Computed values

## crystalline CuCl (space group F-43m), etch reaction CuCl(s) + H(Me2amd)(g) → Cu(Me2amd)(g) + HCl(g) (Me2amd = N,N'-dimethylacetamidinate)
rev-vdW-DF2//r2SCAN+rVV10 results
remark: only r2SCAN+rVV10 has a lab check's verdict
overall reaction energy per atom removed: 3.09 eV

## gaseous TaF4(OH), name: tetrafluoro(hydroxo)tantalum
binary-encounter-Bethe (BEB) theory on G0W0 levels//ωB97X-D3(BJ) results
remark: not checked against measurements
electron-impact ionization rate coefficient (Maxwellian electrons, kT = 2 eV): 3.1e-17 m³/s
electron-impact ionization rate coefficient (Maxwellian electrons, kT = 3 eV): 5.1e-16 m³/s
electron-impact ionization rate coefficient (Maxwellian electrons, kT = 5 eV): 5.8e-15 m³/s
electron-impact ionization rate coefficient (Maxwellian electrons, kT = 10 eV): 4.5e-14 m³/s

## NbAs (space group I4_1md), free-standing (112) nanofilm (thickness 1.13 nm), thickness: 10 atomic layers, termination: asymmetric (Nb on top), adsorbate: N (ordered, top side only), coverage: 3.2 atoms/nm²
PBEsol on rescaled r2SCAN geometries results
remark: not checked against measurements
adsorption energy per N atom (against ½ N2, negative if bound, without zero-point energy): -1.29 eV

## reaction SiH2SiH2* → 2 SiH2* on Ni-terminated δ-Ni2Si(100) (axes b < a < c) precovered with 13.4 Si per nm², A = 1.05 nm²
rev-vdW-DF2 results
remark: this method missed its lab check on clean surfaces' barriers; the barrier may be too high, as the path starts above the reactants' lowest state; the saddle has no imaginary mode on a rigid slab
reverse activation barrier from the separately adsorbed products: 1.04 eV
energy of the transition state less that on the clean surface, both relative to the gas: 1.92 eV

## the reaction BF3* → BF2* + F* on Pt(111)
harmonic transition-state theory on optB88-vdW//rev-vdW-DF2 results
remark: the same calculation in rev-vdW-DF2 missed its lab check on barriers
log10 of the forward rate constant in s⁻¹ (200 °C): -3.4
log10 of the forward rate constant in s⁻¹ (300 °C): -0.8
log10 of the forward rate constant in s⁻¹ (400 °C): 1.0
log10 of the backward rate constant in s⁻¹ (300 °C, per site at unit coverages): 11.0
log10 of the reaction probability per collision from the gas (300 °C): -13.2

## layered hexagonal phase of GaN containing magnesium at 16.7% and zirconium at 16.7% of the cation sites, constrained to stay flat, in-plane lattice fixed to that of wurtzite (0001) at +2% biaxial strain, one Ga32Mg8Zr8N48 special quasirandom structure
r2SCAN+rVV10 results
remark: not checked against measurements
lattice constant a: 3.352 Å
lattice constant c: 4.748 Å

## (21-30)-oriented 180° domain wall in CuBr with the wurtzite structure, IDB*, kink density 1 per 2.5 cells, wall displacement via kink migration, εxx = εyy = -3% with z along the polar axis
PBEsol results
remark: not checked against measurements; the cell's two walls may interact; sensitive to the k-mesh; the functionals may have ended in unlike forms of the wall; a lower form on the path isn't counted
wall energy: -216.6 mJ/m²

## HfN (space group Fm-3m), isolated [100] nanowire with a diameter of 0.62 nm, made, 12 atoms/cell, cell formula Hf6N6, 300 K, I ∥ wire axis
PBEsol on rescaled r2SCAN geometries results
remark: not checked against measurements
ballistic conductance: 5.01 G₀
ballistic conductance per cross-sectional area: 1.29 ×10¹⁵ S/m²
ratio to the bulk's ballistic conductance per area: 1.19
ratio to the bulk's conductivity (at the same constant relaxation time): 0.835

## amorphous Ga-Zn oxide (Ga:Zn = 1:1), O atom (neighbours Ga at 1.81 Å (which has 4 O), Zn at 1.92 Å (4 O), Zn at 2.01 Å (4 O); 3.58 Å from the defect) at an O vacancy holding one H (charge -1; as H on metal; the missing O was bonded to 2 Ga and 2 Zn; nearest metals Ga at 1.7 Å, Zn at 2.1 Å, Ga at 2.3 Å, Zn at 2.4 Å and Zn at 2.8 Å)
HSE06 ΔSCF on r2SCAN geometries results
remark: not checked against measurements; a learned potential made the glass; it may ionize in a larger cell; metals trap two of the electrons; without the cell's charged background, about 0.2 eV higher per unit of positive charge
core-level O 1s binding-energy shift (relative to its element's mean in the defect-free film): -0.67 eV

## amorphous 5:1:6 indium-gallium-zinc oxide, Zn atom (neighbours O at 1.91, 1.95 and 2.04 Å; H at 1.60 Å; nearest metal In at 2.86 Å; 1.6 Å from the defect) at an O vacancy holding one H (charge -1; as H on metal; the missing O was bonded to 3 In and 1 Zn; nearest metals Zn at 1.7 Å, In at 1.9 Å, In at 2.7 Å, Zn at 3.1 Å and In at 3.2 Å)
r2SCAN results
remark: not checked against measurements; a learned potential made the glass; metals trap two of the electrons, and in HSE06 such forms are almost never as stable as charge +1; without the cell's charged background, about 0.2 eV higher per unit of positive charge; with the core hole its sign may differ
initial-state Zn 1s binding-energy shift (relative to its element's mean in the defect-free film): 0.86 eV
initial-state Zn 1s binding-energy shift (relative to the same atom without the defect): 0.61 eV

## beta-Ga2O3 (space group C2/m), complex formed by a substitutional beryllium impurity at the gallium site and a gallium vacancy (BeGa–VGa), charge -1, spin 1/2, on the Ga site with 4 O at a mean 1.84 Å and the Ga site with 6 O at a mean 2.00 Å, about C1 symmetry, nucleus: Ga with 5 O at 1.87 to 1.99 Å, part of the defect, 3.3 Å from the atom with the most spin
DD-PBE0 on HSE06 geometries results
remark: this charge is never the stable one; the ground state is unsure; the isotropic part lacks core polarization
isotropic ⁶⁹Ga hyperfine coupling a: -4.02 MHz
axial ⁶⁹Ga hyperfine coupling b (A∥ = a + 2b): 0.36 MHz

## rearranged form of amorphous Si3N4 with F and NH, one impact of a neutral 15 eV Ar atom, incident along the normal, aimed at a point 0.1 Å from the highest Si atom, on a line that passes 0.69 Å from F 0.6 Å above the top and 0.10 Å from Si 0.8 Å below the top, slab at 0 K, depths below the host's highest atom, negative above it
r2SCAN molecular dynamics results
remark: one trajectory, not a mean; a learned potential made the glass
gain in potential energy (at 235.3 fs): 5.14 eV
gain in potential energy (at 316.3 fs): 4.15 eV

## F-covered ZrN(100) at a coverage of 4.8 F atoms/nm², starting from the clean surface, reaction F(g) → F(surface), cell area 0.84 nm²
RPBE//r2SCAN+rVV10 results
remark: not checked against measurements
mean reaction energy (from zero up to this coverage): -5.60 eV

## NbC (space group Fm-3m), under uniaxial tension along [100], all other stress components relaxed
r2SCAN results
remark: not checked against measurements; approximate; only a few wavevectors were tested
true stress at the first instability (by a soft phonon): 24.9 GPa
engineering tensile strain at the first instability: 5.4 %

## the reaction Ir(EtCp)(cod)* → Ir(cyclo[CCH2CH2CHCHCH2CH2CH])(EtCp)* + H* on Ir(111) precovered with 3.7 CO per nm², 1.61 nm² cell, cod: 1,5-cyclooctadiene
RPBE//rev-vdW-DF2 results
remark: any barrier to entering the layer is left out
energy of the transition state relative to the gas-phase reactant: 1.60 eV

## α-TeO2, substitutional manganese impurity at the tellurium site (MnTe)
r2SCAN with HSE06 band edges results
remark: a further charge may be stable; this method missed its lab check
highest stable charge: 3 e
lowest stable charge: -2 e

## ZrN/ZnO/ZrN stack in short circuit ((0001)-oriented wurtzite film, N-terminated (111) electrodes), 8-cation-layer monodomain film, abrupt interfaces, NaCl-type ZrN strained to match
r2SCAN+rVV10 results
remark: not checked against measurements
lower principal strain of the electrode to fit the film (positive if tensile): -0.3 %
higher principal strain of the electrode to fit the film (positive if tensile): -0.3 %

## amorphous 2:1:3 indium-gallium-zinc oxide, O atom (bonded to 3 In and 1 Zn at 2.10 to 2.43 Å), pristine, quenched model 7
HSE06 on r2SCAN geometries results
remark: such values missed their lab check; a learned potential made the glass; the sign means little, as η is near 1
quadrupole coupling C_Q of ¹⁷O: 3.45 MHz

## bixbyite In2O3 (space group Ia-3), Si on In's site next to interstitial O, charge +1, C1 symmetry, atom: the defect's Si, with 5 O as neighbours
r2SCAN results
single-atom (Einstein) wavenumber (stiffest axis, with all other atoms held): 595 cm-1
single-atom (Einstein) wavenumber (middle axis, with all other atoms held): 526 cm-1
single-atom (Einstein) wavenumber (softest axis, with all other atoms held): 425 cm-1

## Pca2_1 Hf0.5Zr0.5O2(111) ferroelectric capacitor with Pt(111) electrodes under short-circuit boundary conditions, 6 cation planes thick, ordered alloy, fcc Pt strained to fit the film, abrupt single-domain model, polarization counted from cubic fluorite, with Nb in place of all the outermost cations and 1/2 O added for each outermost cation at its top interface, polarized toward the top interface
PBEsol on r2SCAN+rVV10 geometries results
remark: not checked against measurements; an electrode reconstructed; rough, as the potential in the film isn't linear; the film became distorted at an interface
out-of-plane electric field in the film (negative if it opposes the polarization): -3.2 MV/cm

## O out-diffusion at the Cu(111) surface, O overlayer of areal density 5.9 nm⁻² (3 atoms per cell), most weakly held atom rising from its optimal site 2.15 to 4.3 Å beneath the surface to its optimal site no more than 2.15 Å beneath it, remainder left adsorbed
BEEF-vdW on rescaled rev-vdW-DF2 geometries results
remark: not checked against measurements; metastable, as a structure with another adatom moved lies lower; a lower minimum on the inner side makes the barrier from there higher; the saddle leads to a state with another adatom moved
overall barrier (without zero-point energy): 0.30 eV

## ZnInGaO4 (space group R3m), Fe on Ga's site, ordered model, charge +1, 4 unpaired electrons
PBEsol (partly with r2SCAN force constants) + T-matrix results
remark: not checked against measurements; the defect's scattering is probably a little low; a charged defect's resonance can depend on the cell's size; leaves out scattering by the defect's spin or reorientation; the change in the bonds probably reaches beyond the atoms calculated; the real, disordered material conducts heat much less well
lowest resonant phonon-scattering frequency (sharp or broad, from the scattering phase shifts): 4.9 THz

## rupture of the Si–N linkage of SiH(OH)2-NHSiH3, a molecular model of silicon nitride, by HF together with H3PO4 in aqueous medium, explicit solvation by 3 extra waters, 1 molar etchant in preassociated form, associative channel
ωB97M-V/SMD//B3LYP-D4 results
remark: this method missed its lab check; ωB97M-V's Si-N barriers are far below those from measured etch rates
Gibbs energy barrier at 25 °C (largest rise from the reactants or any minimum reached first): 39.3 kJ/mol
log10 of the Eyring rate per bond in s⁻¹ (25 °C, 1 mol/L of preassociated etchant): 5.9

## fluorinated monoclinic HfO2(-111) surface at a F coverage of 18.3 nm⁻², ligand transfer F* + B(OCH3)3 → OCH3* + BF(OCH3)2, which hands OCH3 to a top Hf atom (originally bonded to 5 F and 3 O), cell area 1.31 nm²
r2SCAN+rVV10 results
remark: not checked against measurements; the starting site has a lower form; the surface is metastable, as it has a lower form
adsorption energy before reaction (negative if bound): -0.98 eV
reaction energy (from the separated reactants to the separated products, in the surface's lowest form found): -0.35 eV